First-principles data

According to GGA-PBE, UFeNiRh4 (P4/mmm) has a volume of 15.6 Å³/atom.

At the r²SCAN level, NaLaNiRhO6 (No. 8) (remark: the magnetic order is undecided) shows a maximum magnetic moment on an individual atom of 1.47 Bohr magnetons and a μ_0M_s of 0.00 T.

At the GGA-PBE level, La5Ge3As (No. 193) shows a volume of 29.7 Å³/atom.

At the r²SCAN+rVV10 level, POBrF2 (Pnma) shows a volume of 18.6 Å³/atom.

At the r²SCAN+rVV10 level, CdCo2F6 (cadmium cobalt fluoride) (No. 71) shows a bulk modulus B_0 of 135 GPa.

At the r²SCAN level, Rb3Mn4F12 (rubidium manganese fluoride) (No. 123) shows a ΔH_f of -2.97 eV/atom.

At the HSE level, SrCaAg2As2 (strontium calcium silver arsenide) (No. 164) shows a computed direct band gap of 0.31 eV, a volumetric mass density of 5.75 g/cc and a decomposition energy ΔE_d (compound minus competing phases) of 21 meV per atom.

According to r²SCAN+rVV10, NbReO5Cl2 (No. 8) has a computed VBM–CBM gap of 0.00 eV.

At the r²SCANh level, CuGaGeS4 (No. 3) shows a net magnetic moment μ of 0.00 Bohr magnetons per atom.

At the r²SCAN+rVV10 level, Lu2HgTe4 (lutetium mercury telluride) (No. 10) shows a volumetric mass density of 7.48 g/cc and an energy of cohesion of 3.90 eV/atom.

At the HSE level, Ti2FeNiSb2 (titanium iron nickel antimonide) (No. 115) shows a computed VBM–CBM gap of 0.82 eV.

According to HSE, MgAl2O(BO3)2 (R-3) has a computed VBM–CBM gap of 6.80 eV.

According to HSE, KBaSb (potassium barium antimonide) (No. 189) has a computed VBM–CBM gap of 1.21 eV.

According to r²SCAN+rVV10, CoGaS3 (cobalt gallium sulfide) (No. 36) has a volumetric mass density of 3.64 g/cc, a decomposition energy ΔE_d (compound minus competing phases) of 189 meV per atom and an energy of cohesion of 3.94 eV/atom.

According to r²SCAN, intermetallic Ti5V2Re (No. 139) has a net magnetic moment μ of 0.00 Bohr magnetons per atom.

At the r²SCAN level, Zr6Ta3Mo2C9 (zirconium tantalum molybdenum carbide) (No. 166) (no spin) shows a volumetric mass density of 8.99 g/cc, an energy of cohesion of 7.67 eV/atom and a DOS at E_F of 0.29 per eV per atom.

According to r²SCAN+U, KMo2F7 (potassium molybdenum fluoride) (No. 139) has a volume of 13.5 Å³/atom.

At the r²SCAN level, LiMgZrF6 (lithium magnesium zirconium fluoride) (No. 149) shows a volumetric mass density of 3.80 g/cc and an energy of cohesion of 5.16 eV/atom.

According to r²SCAN, KIOF4 (No. 8) has a computed VBM–CBM gap of 5.64 eV.

At the r²SCAN level, CaY4Si3O13 (No. 174) shows a ΔH_f of -3.57 eV/atom.

At the r²SCAN level, MgPtSi (Pnma) shows a volumetric mass density of 8.56 g/cc, an energy of cohesion of 4.79 eV/atom and a DOS at E_F of 0.27 per eV per atom.

At the r²SCAN level, LuNi2RhB2 (lutetium nickel rhodium boride) (No. 74) shows a ΔH_f of -0.65 eV/atom.

According to GGA-PBE, KSnAs (P63mc) has a volumetric mass density of 3.91 g/cc, a decomposition energy ΔE_d (compound minus competing phases) of 19 meV per atom and an energy of cohesion of 2.72 eV/atom.

According to r²SCAN, RbMo3As3 (P63/m) has a volume of 25.1 Å³/atom.

According to r²SCAN, Tl2AgAuTe4 (thallium silver gold telluride) (No. 82) has a ΔH_f of -0.14 eV/atom.

According to r²SCAN+rVV10, CsNaSnAs2 (cesium sodium tin arsenide) (No. 119) has a ΔH_f of -0.45 eV/atom.

According to r²SCAN+rVV10, Ta3Sb2O10F (R3) has a volume of 14.9 Å³/atom.

According to r²SCAN, Bi2Ni3Mn2O12 (bismuth nickel manganese oxide) (No. 148) has a maximum magnetic moment on an individual atom of 2.51 Bohr magnetons, a μ_0M_s of 0.24 T and an energy by which FM order is favored over the best competing order of -30 meV per magnetic atom.

According to r²SCAN+U, Al5CrO8(OH)2 (No. 1) has a bulk modulus B_0 of 225 GPa.

At the r²SCAN+U level, La4NiMn3O12 (lanthanum nickel manganese oxide) (No. 148) shows a computed VBM–CBM gap of 0.66 eV.

At the r²SCAN level, intermetallic ScMg3 (No. 225) shows a ΔH_f of -0.04 eV/atom.

According to PBEsol+DMFT at 600 K, LiMnRuBr6 (lithium manganese ruthenium bromide) (No. 146) has a relative spectral weight of the magnetic ions at the poorer edge of that gap of 78 %.